Simulation summary

W diffusion along the Σ13 (510)[001] symmetric tilt grain boundary in bcc Mo by RPBE (remark: the same calculation in r2SCAN missed its lab check) -> energy change on segregation from the lowest-energy site in bulk Mo (negative if energetically favourable) 0.00 eV
amorphous oxide with a metal composition of In:Ga:Zn = 1:2:1, Ga atom (bonded to 4 O; 3.27 Å from the defect) at interstitial H (charge -1; as a hydroxyl; nearest metals Ga at 2.4 Å, Ga at 2.5 Å, In at 3.1 Å, Ga at 3.3 Å and Ga at 3.3 Å) by DFT (r2SCAN) (remark: not checked against measurements; a learned potential made the glass; metals trap two of the electrons, and in HSE06 such forms are almost never as stable as charge +1; includes a lasting rearrangement of the glass; without the cell's charged background, about 0.2 eV higher per unit of positive charge; with the core hole its sign may differ) -> initial-state chemical shift of the Ga 1s binding energy from its mean in the defect-free film -0.16 eV, initial-state chemical shift of the Ga 1s XPS binding energy from the same atom's defect-free value 0.07 eV
diamond-cubic Ge (Fd-3m), C on Ge's site next to a vacancy of Ge, at the measured lattice, charge -3, spin 1/2, about Cs symmetry, nucleus: Ge with 4 Ge at 2.44 to 2.48 Å, 3.55 Å from the atom with the most spin by r2SCAN on HSE06 geometries -> N↑ − N↓ in the atom's Voronoi cell 0.038 electrons
amorphous oxide with a metal composition of In:Ga:Zn = 10:1:1, O atom (bonded to 2 In and 1 Zn; 3.14 Å from the defect) at an O vacancy holding two H (charge 0; as two H on metals; the missing O was bonded to 3 In and 1 Ga; nearest metals Ga at 1.8 Å, In at 2.3 Å, In at 2.4 Å, In at 2.5 Å and In at 3.6 Å) by DFT (r2SCAN) (remark: not checked against measurements; a learned potential made the glass; includes a lasting rearrangement of the glass; with the core hole its sign may differ) -> initial-state chemical shift of the O 1s binding energy from its mean in the defect-free film -0.39 eV, initial-state chemical shift of the O 1s XPS binding energy from the same atom's defect-free value -0.26 eV
4H-SiC(0001) with one Si–OH bond at every outermost Si atom, band of the symmetric C-H stretch of CH3 bonded to N (6 modes per cell) at the reacting site after the step O-H* + Hf(NMe2)4 → O-Hf(NMe2)3* + HNMe2, computational cell 1.0 nm² in area by r2SCAN+rVV10 (remark: not checked against measurements; an idealized termination; the product may have lower forms) -> infrared band strength per cell for out-of-plane polarisation 87 km/mol
cleavage of the Si–Si bond in the Si cluster model SiH(SiH3)2-SiH3 by HF in water, 4 added explicit waters, c(etchant) = 1 mol/L, along the associative path by ωB97M-V/C-PCM//B3LYP-D4 (remark: this method missed its lab check) -> Gibbs free energy barrier at 25 °C (largest rise from the reactants or any preceding minimum) 128.5 kJ mol⁻¹, base-10 logarithm of the per-bond Eyring rate in s⁻¹ at 25 °C and an etchant concentration of 1 mol L⁻¹ -9.7
isolated Cu adatom on Au(100) by transition-state theory on PBEsol with r2SCAN+rVV10's prefactor (remark: the same calculation in r2SCAN+rVV10 missed its lab check on barriers) -> hopping rate per path in the easiest direction at 25 °C 0.0021 s⁻¹, hopping rate per path in the easiest direction at 100 °C 2.5 s⁻¹, hopping rate per path in the easiest direction at 250 °C 8000 s⁻¹, hopping rate per path in the easiest direction at 400 °C 700000 s⁻¹
Zr(NEtMe)4 adsorbed on GaN(0001), with OH on three in four of the top Ga atoms and H2O on the rest, coverage 0.95 per nm², reacted: ZrC12H34N4 (with H2 from the surface, on O) by r2SCAN+rVV10 (remark: not checked against measurements; the slab has an unscreened polarization field; the surface is metastable, as it has a lower form; other products may be lower) -> adsorption energy of the reacted state relative to the gas-phase molecule (negative if exothermic) -2.42 eV